Compound	Space group	Functional	Remark	Hole mass (harmonic mean over directions) [m_e]
In6AlGaN8	Cm	PBEsol	doubtful: the gap is so narrow that the bands may be inverted	0.108
Bi₂S₂BrCl	Pmn2₁	PBE+D3	-	0.753